Crystal, Space group, Functional, Remark, Energy of mixing from Mg3Y2Mn and Zn3Y2Mn in the P4/mmm structure [meV/atom]
Mn₂Y₄Zn₅Mg, I4mm, AM05, doubtful: it includes the strain energy of another functional's geometry, 4.952